{"compound": "Na2MgCl4", "space_group": "Pbam", "method": "DFT (r2SCAN)", "heat capacity per unit mass at constant volume and 298 K [J g⁻¹ K⁻¹]": 0.776}
{"compound": "MgCdPu2O8", "space_group": "Cmmm", "method": "DFT (r2SCAN)", "heat capacity per unit mass at constant volume and 298 K [J g⁻¹ K⁻¹]": 0.321}
{"compound": "Ag2Sc2GeO6", "space_group": "C2/m", "method": "DFT (r2SCAN)", "heat capacity per unit mass at constant volume and 298 K [J g⁻¹ K⁻¹]": 0.448}
{"compound": "Cu2Al6O5(BO3)4", "space_group": "Cm", "method": "DFT (r2SCAN)", "heat capacity per unit mass at constant volume and 298 K [J g⁻¹ K⁻¹]": 0.720}
{"compound": "Bi2MgF12", "space_group": "P-1", "method": "r2SCAN+rVV10", "heat capacity per unit mass at constant volume and 298 K [J g⁻¹ K⁻¹]": 0.464}
{"compound": "CaB6O10 (calcium hexaborate)", "space_group": "P2_1/c", "method": "DFT (r2SCAN)", "heat capacity per unit mass at constant volume and 298 K [J g⁻¹ K⁻¹]": 0.816}
{"compound": "Sn(IO3)4 (tin(IV) iodate)", "space_group": "P-1", "method": "r2SCAN+rVV10", "heat capacity per unit mass at constant volume and 298 K [J g⁻¹ K⁻¹]": 0.397}
{"compound": "Na3POS3", "space_group": "Cmc21", "method": "DFT (r2SCAN)", "heat capacity per unit mass at constant volume and 298 K [J g⁻¹ K⁻¹]": 0.801}
{"compound": "cubic potassium hexafluoromanganate(IV)", "method": "r2SCAN+U", "heat capacity per unit mass at constant volume and 298 K [J g⁻¹ K⁻¹]": 0.761}
{"compound": "K2AuAsS4", "space_group": "P2_1/m", "method": "r2SCAN+rVV10", "heat capacity per unit mass at constant volume and 298 K [J g⁻¹ K⁻¹]": 0.383}
{"compound": "CdSeO4 (cadmium selenate)", "space_group": "Pmn2_1", "method": "DFT (r2SCAN)", "heat capacity per unit mass at constant volume and 298 K [J g⁻¹ K⁻¹]": 0.438}
{"compound": "Sc2Se3 (scandium(III) selenide)", "space_group": "P2_1/m", "method": "r2SCAN+rVV10", "heat capacity per unit mass at constant volume and 298 K [J g⁻¹ K⁻¹]": 0.358}
{"compound": "WOF3", "space_group": "P2_12_12_1", "method": "r2SCAN+U", "heat capacity per unit mass at constant volume and 298 K [J g⁻¹ K⁻¹]": 0.383}
{"compound": "BaMnAsF", "space_group": "P4/nmm", "method": "DFT (r2SCAN)", "heat capacity per unit mass at constant volume and 298 K [J g⁻¹ K⁻¹]": 0.329}
{"compound": "Cs2CO3 (cesium carbonate)", "space_group": "P2_1/c", "method": "DFT (r2SCAN)", "heat capacity per unit mass at constant volume and 298 K [J g⁻¹ K⁻¹]": 0.336}
{"compound": "Sr6TeSe2S3", "space_group": "C2/m", "method": "r2SCAN+rVV10", "heat capacity per unit mass at constant volume and 298 K [J g⁻¹ K⁻¹]": 0.317}
{"compound": "Sr2CaS3", "space_group": "Immm", "method": "r2SCAN+rVV10", "heat capacity per unit mass at constant volume and 298 K [J g⁻¹ K⁻¹]": 0.450}
{"compound": "C6H12N6O10Zn", "space_group": "P-1", "method": "r2SCAN+rVV10", "heat capacity per unit mass at constant volume and 298 K [J g⁻¹ K⁻¹]": 1.03}
{"compound": "PbCl2-type barium bromide chloride", "method": "r2SCAN+rVV10", "heat capacity per unit mass at constant volume and 298 K [J g⁻¹ K⁻¹]": 0.289}
{"compound": "MgCd2S3", "space_group": "Cmc2_1", "method": "DFT (r2SCAN)", "heat capacity per unit mass at constant volume and 298 K [J g⁻¹ K⁻¹]": 0.395}
{"compound": "TlBi2Cl7", "space_group": "P-1", "method": "r2SCAN+rVV10", "heat capacity per unit mass at constant volume and 298 K [J g⁻¹ K⁻¹]": 0.275}
{"compound": "K2S2O7 (potassium pyrosulfate)", "space_group": "C2/c", "method": "DFT (r2SCAN)", "heat capacity per unit mass at constant volume and 298 K [J g⁻¹ K⁻¹]": 0.734}
{"compound": "Ba3HfV2O9", "space_group": "C2", "method": "r2SCAN+U", "heat capacity per unit mass at constant volume and 298 K [J g⁻¹ K⁻¹]": 0.363}
{"compound": "Ni2MnTi3(PO4)6", "space_group": "R3", "method": "r2SCAN+U", "heat capacity per unit mass at constant volume and 298 K [J g⁻¹ K⁻¹]": 0.662}
{"compound": "ZnTi2O2(PO4)2", "space_group": "Fdd2", "method": "DFT (r2SCAN)", "heat capacity per unit mass at constant volume and 298 K [J g⁻¹ K⁻¹]": 0.655}
{"compound": "spinel Y2MgTe4", "method": "r2SCAN+rVV10", "heat capacity per unit mass at constant volume and 298 K [J g⁻¹ K⁻¹]": 0.236}
{"compound": "TlF3 (thallium(III) fluoride)", "space_group": "Pnma", "method": "DFT (r2SCAN)", "heat capacity per unit mass at constant volume and 298 K [J g⁻¹ K⁻¹]": 0.336}
{"compound": "Sc2V2O7", "space_group": "P-1", "method": "r2SCAN+U", "heat capacity per unit mass at constant volume and 298 K [J g⁻¹ K⁻¹]": 0.676}
{"compound": "SrHfGe2O7", "space_group": "C2", "method": "DFT (r2SCAN)", "heat capacity per unit mass at constant volume and 298 K [J g⁻¹ K⁻¹]": 0.391}
{"compound": "(H3O)BF4", "space_group": "P-1", "method": "r2SCAN+rVV10", "heat capacity per unit mass at constant volume and 298 K [J g⁻¹ K⁻¹]": 1.14}
{"compound": "Na2BaMg(PO4)2", "space_group": "P-3", "method": "DFT (r2SCAN)", "heat capacity per unit mass at constant volume and 298 K [J g⁻¹ K⁻¹]": 0.621}
{"compound": "Cs3(HSeO4)(SeO4)", "space_group": "P2_1/m", "method": "DFT (r2SCAN)", "heat capacity per unit mass at constant volume and 298 K [J g⁻¹ K⁻¹]": 0.376}